Calculated properties

With r2SCAN+rVV10 with HSE06 band edges, we obtain for Cu-site Cr in chalcostibite-type copper antimony diselenide a (0/1+) thermodynamic transition level above the valence band edge of 0.65 eV and a (0/1+) thermodynamic transition level below the conduction band edge of 0.56 eV.
With DD-RSH-CAM, we obtain for a Se vacancy defect in AuSe3SrY [Pnma, no. 62] (direct coordinates 0.24 0.25 0.34, Wyckoff symbol 4c) (remark: further charges may be stable) a (0/2+) thermodynamic transition level above the valence band edge of 0.17 eV, a (0/2+) thermodynamic transition level below the conduction band edge of 2.09 eV, a (2−/0) thermodynamic transition level above the valence band edge of 2.15 eV and a (2−/0) thermodynamic transition level below the conduction band edge of 0.10 eV.